orthorhombic Pb4BaSe5 [Immm, #71] by DFT-r2SCAN -> E_form -1.01 eV/atom
V4TaC5 [I4/m] by DFT-PBEsol -> E_form -0.53 eV/atom